reconstructed amorphous Al2O3 with OH, recoil ejection of Al from the surface, kick along the outward normal to the Al atom, which has 4 Al-O bonds to the surface and lies 3.04 Å below the highest atom, 1.11 nm² cell at 0 K, one trajectory after a recoil of 20.33 eV by r2SCAN molecular dynamics (remark: a learned potential made the glass) → F_restoring on Al at t = 42.95 fs 2.20 eV/Å, F_restoring on Al at t = 53.45 fs 1.61 eV/Å, F_restoring on Al at t = 64.81 fs 1.03 eV/Å, F_restoring on Al at t = 78.26 fs 0.52 eV/Å